{"formula": "gaseous ZrO", "case": "name: zirconium monoxide", "xc": "PBE0-D3(BJ)//ωB97X-D3(BJ)", "remark": "a ground state's spin is unsure", "IE_ad [eV]": 6.71}
{"formula": "gaseous CHF2CHF", "case": "name: 1,2,2-trifluoroethyl radical", "xc": "B2GP-PLYP-D3(BJ)//ωB97X-D3(BJ)", "IE_ad [eV]": 9.28}
{"formula": "gaseous ZrClI", "case": "name: chloroiodozirconium", "xc": "B2GP-PLYP-D3(BJ)//ωB97X-D3(BJ)", "remark": "not checked against measurements", "IE_ad [eV]": 7.07}
{"formula": "gaseous As(O)H2", "case": "name: dihydridooxoarsenic", "xc": "ωB97M-V//ωB97X-D3(BJ)", "remark": "not checked against measurements", "IE_ad [eV]": 9.14, "EA (vertical) [eV]": 1.98, "adiabatic electron affinity [eV]": 2.22, "negative-ion vertical detachment energy [eV]": 2.32}
{"formula": "gaseous BF3(NCMe)", "case": "name: (acetonitrile)trifluoroboron", "xc": "B2GP-PLYP-D3(BJ)//ωB97X-D3(BJ)", "remark": "not checked against measurements", "adiabatic IP (cation fragments into a weakly bound complex) [eV]": 12.13, "adiabatic electron affinity [eV]": 0.61, "negative-ion vertical detachment energy [eV]": 2.38}
{"formula": "gaseous CHBr3", "case": "name: tribromomethane", "xc": "ωB97M-V//ωB97X-D3(BJ)", "remark": "not checked against measurements", "adiabatic IP (cation undergoes rearrangement) [eV]": 10.11, "adiabatic electron affinity [eV]": 1.04}
{"formula": "gaseous MePO3H2", "case": "name: methylphosphonic acid", "xc": "PBE0-D3(BJ)//ωB97X-D3(BJ)", "remark": "not checked against measurements", "IE_ad [eV]": 10.00}
{"formula": "gaseous ZnMe(CH2Ph)", "case": "name: (benzyl)(methyl)zinc", "xc": "PBE0-D3(BJ)//ωB97X-D3(BJ)", "remark": "not checked against measurements", "IE_ad [eV]": 7.46}
{"formula": "gaseous (CH3)2CHNCHNC(CH3)2", "xc": "ωB97M-V//ωB97X-D3(BJ)", "remark": "not checked against measurements", "IE_ad [eV]": 8.08}
{"formula": "gaseous CFI2", "case": "name: fluorodiiodomethyl radical", "xc": "r²SCAN-D4//ωB97X-D3(BJ)", "IE_ad [eV]": 7.69}
{"formula": "gaseous AsMe(NHMe)", "case": "name: methyl(methylamido)arsenic", "xc": "ωB97M-V//ωB97X-D3(BJ)", "remark": "not checked against measurements", "IE_ad [eV]": 6.54}
{"formula": "gaseous PI3", "case": "name: phosphorus triiodide", "xc": "ωB97M-V//ωB97X-D3(BJ)", "remark": "not checked against measurements", "IE_ad [eV]": 8.73, "EA (vertical) [eV]": 1.05, "adiabatic electron affinity [eV]": 1.96, "negative-ion vertical detachment energy [eV]": 3.07}
{"formula": "gaseous SiF3Br", "case": "name: bromotrifluorosilane", "xc": "r²SCAN-D4//ωB97X-D3(BJ)", "IE_ad [eV]": 11.50}
{"formula": "gaseous VBr", "case": "name: vanadium monobromide", "xc": "B2GP-PLYP-D3(BJ)//ωB97X-D3(BJ)", "remark": "not checked against measurements", "IE_ad [eV]": 7.32, "EA (vertical) [eV]": 1.12}
{"formula": "gaseous Zr(NMe2)2", "case": "name: bis(dimethylamido)zirconium", "xc": "ωB97M-V//ωB97X-D3(BJ)", "remark": "not checked against measurements; a ground state's spin is unsure; spin-contaminated", "IE_ad [eV]": 5.49, "EA (vertical) [eV]": 0.20, "adiabatic electron affinity [eV]": 0.36}
{"formula": "gaseous ZrF3Cl", "case": "name: chlorotrifluorozirconium", "xc": "ωB97M-V//ωB97X-D3(BJ)", "remark": "not checked against measurements", "IE_ad [eV]": 11.86, "adiabatic electron affinity [eV]": 0.87, "negative-ion vertical detachment energy [eV]": 2.03}